Simulation summary

inward diffusion of S at the W(100) surface, 1.2 S atoms/nm², from its most stable site on the surface to that 2.15 to 4.3 Å deep | rev-vdW-DF2 + harmonic transition-state theory (remark: not checked against measurements; the saddle leads to a state with a displaced host atom) | common logarithm of the first-order rate constant (s⁻¹) at 200 °C -55.5 | common logarithm of the first-order rate constant (s⁻¹) at 300 °C -43.7 | common logarithm of the first-order rate constant (s⁻¹) at 400 °C -35.3
migration of the C atom from a deeper site toward the Al-terminated (110) surface of Al₃Ti, 1.4 C atoms/nm², from its most stable site up to 2.15 Å deep to that on the surface | rev-vdW-DF2 + harmonic transition-state theory (remark: not checked against measurements) | common logarithm of the first-order rate constant (s⁻¹) at 200 °C -3.2 | common logarithm of the first-order rate constant (s⁻¹) at 300 °C -0.3 | common logarithm of the first-order rate constant (s⁻¹) at 400 °C 1.7
N penetration into stepped Ru(101̄5), the most weakly bound atom of an adsorbed layer of 9.9 N atoms/nm² (10 per cell), with the others left on the surface, from its most stable site up to 2.15 Å deep to that 2.15 to 4.3 Å deep | r²SCAN+rVV10 + harmonic transition-state theory on rescaled rev-vdW-DF2 geometries and vibrations (remark: not checked against measurements) | common logarithm of the first-order rate constant (s⁻¹) at 200 °C -9.2 | common logarithm of the first-order rate constant (s⁻¹) at 300 °C -5.3 | common logarithm of the first-order rate constant (s⁻¹) at 400 °C -2.6
inward diffusion of C at the ferromagnetic Ni(111) surface, 2.1 C atoms/nm², from its most stable site on the surface to that up to 2.15 Å deep | BEEF-vdW + harmonic transition-state theory on rescaled rev-vdW-DF2 geometries and vibrations (remark: the same calculation in rev-vdW-DF2 missed its lab check) | common logarithm of the first-order rate constant (s⁻¹) at 200 °C 5.3 | common logarithm of the first-order rate constant (s⁻¹) at 300 °C 6.7 | common logarithm of the first-order rate constant (s⁻¹) at 400 °C 7.6
phosphorus in-diffusion at Nb(110), 1.6 P atoms/nm², from its most stable site on the surface to that 2.15 to 4.3 Å deep | rev-vdW-DF2 + harmonic transition-state theory (remark: not checked against measurements) | common logarithm of the first-order rate constant (s⁻¹) at 200 °C -25.7 | common logarithm of the first-order rate constant (s⁻¹) at 300 °C -19.1 | common logarithm of the first-order rate constant (s⁻¹) at 400 °C -14.4
fluorine in-diffusion at Cu(100), the most weakly bound atom of an adsorbed layer of 5.1 F atoms/nm² (3 per cell), with the others left on the surface, from its most stable site on the surface to that 2.15 to 4.3 Å deep | rev-vdW-DF2 + harmonic transition-state theory (remark: not checked against measurements; a lower route may have been missed; the saddle leads to a state with another adatom moved) | common logarithm of the first-order rate constant (s⁻¹) at 200 °C -20.9 | common logarithm of the first-order rate constant (s⁻¹) at 300 °C -15.2 | common logarithm of the first-order rate constant (s⁻¹) at 400 °C -11.1
diffusion of subsurface H toward the Si/Ti-terminated Ti₅Si₃(0001) surface, 2.1 H atoms/nm², from its most stable site 2.15 to 4.3 Å deep to that up to 2.15 Å deep, no tunneling | BEEF-vdW + harmonic transition-state theory on rescaled rev-vdW-DF2 geometries and vibrations (remark: not checked against measurements) | common logarithm of the first-order rate constant (s⁻¹) at 200 °C 7.9 | common logarithm of the first-order rate constant (s⁻¹) at 300 °C 8.8 | common logarithm of the first-order rate constant (s⁻¹) at 400 °C 9.4
subsurface F migration toward the (0001) surface of Ti, 1.9 F atoms/nm², from its most stable site up to 2.15 Å deep to that on the surface | r²SCAN+rVV10 + harmonic transition-state theory on rescaled rev-vdW-DF2 geometries and vibrations (remark: not checked against measurements; magnetic, but relaxed without spin) | common logarithm of the first-order rate constant (s⁻¹) at 200 °C 10.5 | common logarithm of the first-order rate constant (s⁻¹) at 300 °C 10.9 | common logarithm of the first-order rate constant (s⁻¹) at 400 °C 11.2
amorphous HfSiO4, reaction Si-O + CH3OH → Si-OCH3 + H-O of one molecule with one Si-O bond, at one 1.62 Å bond picked for a low transition state, with the attacked Si bonded to 4 O, and the leaving O to 1 Si and 2 Hf at angles of 93° and 171° to the bond | transition-state theory on r²SCAN+rVV10 (remark: not checked against measurements; a learned potential made the glass; other bonds change too; may be several orders of magnitude too high; the search is unsure in glasses with a metal; the highest of 2 saddles; includes the molecule's move from another atom, where it may react more easily; the attacked bond doesn't fully break; a higher saddle may lie on the way; no tunnelling or back reaction) | lg k at 25 °C (rate constant k in s⁻¹, reactant molecule already beside the bond) -7.9
inward diffusion of H at the ferromagnetic Co(0001) surface, the most weakly bound atom of an adsorbed layer of 14.7 H atoms/nm² (7 per cell), with the others left on the surface, from its most stable site on the surface to that up to 2.15 Å deep, no tunneling | rev-vdW-DF2 + harmonic transition-state theory (remark: not checked against measurements; the saddle leads to a state with another adatom moved) | common logarithm of the first-order rate constant (s⁻¹) at 200 °C 4.3 | common logarithm of the first-order rate constant (s⁻¹) at 300 °C 5.8 | common logarithm of the first-order rate constant (s⁻¹) at 400 °C 6.9
inward diffusion of F on Ru/Si-terminated RuSi (110) (CsCl type), the most weakly bound atom of an adsorbed layer of 9.6 F atoms/nm² (7 per cell), with the others left on the surface, from its most stable site on the surface to that up to 2.15 Å deep | r²SCAN+rVV10 + harmonic transition-state theory on rescaled rev-vdW-DF2 geometries and vibrations (remark: not checked against measurements; metastable, as a structure with another adatom moved lies lower; the saddle leads to a state with a displaced host atom) | common logarithm of the first-order rate constant (s⁻¹) at 200 °C -32.5 | common logarithm of the first-order rate constant (s⁻¹) at 300 °C -24.6 | common logarithm of the first-order rate constant (s⁻¹) at 400 °C -19.1
diffusion of subsurface N toward the Co/Si-terminated CoSi(100) surface, 1.3 N atoms/nm², from its most stable site 2.15 to 4.3 Å deep to that up to 2.15 Å deep | rev-vdW-DF2 + harmonic transition-state theory (remark: not checked against measurements; a lower route may have been missed) | common logarithm of the first-order rate constant (s⁻¹) at 200 °C 3.0 | common logarithm of the first-order rate constant (s⁻¹) at 300 °C 4.8 | common logarithm of the first-order rate constant (s⁻¹) at 400 °C 6.1
H penetration into stepped Rh(211), the most weakly bound atom of an adsorbed layer of 15.5 H atoms/nm² (11 per cell), with the others left on the surface, from its most stable site up to 2.15 Å deep to that 2.15 to 4.3 Å deep, no tunneling | RPBE + harmonic transition-state theory on rescaled rev-vdW-DF2 geometries and vibrations (remark: not checked against measurements) | common logarithm of the first-order rate constant (s⁻¹) at 200 °C 7.6 | common logarithm of the first-order rate constant (s⁻¹) at 300 °C 8.5 | common logarithm of the first-order rate constant (s⁻¹) at 400 °C 9.2
N diffusing outward at the Al-terminated γ-phase TiAl(110) surface, indices of the four-atom cell, the most weakly bound atom of an adsorbed layer of 4.4 N atoms/nm² (3 per cell), with the others left on the surface, from its most stable site up to 2.15 Å deep to that on the surface | rev-vdW-DF2 + harmonic transition-state theory (remark: not checked against measurements; the shallow and deep sites lie at nearly one depth) | common logarithm of the first-order rate constant (s⁻¹) at 200 °C -5.7 | common logarithm of the first-order rate constant (s⁻¹) at 300 °C -2.4 | common logarithm of the first-order rate constant (s⁻¹) at 400 °C -0.1
O out-diffusion at the Si-terminated MnP-type RhSi(011) surface, axes b < a < c, the most weakly bound atom of an adsorbed layer of 5.1 O atoms/nm² (4 per cell), with the others left on the surface, from its most stable site up to 2.15 Å deep to that on the surface | r²SCAN+rVV10 + harmonic transition-state theory on rescaled rev-vdW-DF2 geometries and vibrations (remark: not checked against measurements; the saddle leads to a state with a displaced host atom) | common logarithm of the first-order rate constant (s⁻¹) at 200 °C 4.8 | common logarithm of the first-order rate constant (s⁻¹) at 300 °C 6.2 | common logarithm of the first-order rate constant (s⁻¹) at 400 °C 7.2
migration of the F atom from a deeper site toward the Si-terminated (011) surface of PtSi, axes b < a < c, 1.3 F atoms/nm², from its most stable site 2.37 to 4.73 Å deep to that up to 2.37 Å deep | BEEF-vdW + harmonic transition-state theory on rescaled rev-vdW-DF2 geometries and vibrations (remark: not checked against measurements) | common logarithm of the first-order rate constant (s⁻¹) at 200 °C 0.8 | common logarithm of the first-order rate constant (s⁻¹) at 300 °C 2.9 | common logarithm of the first-order rate constant (s⁻¹) at 400 °C 4.4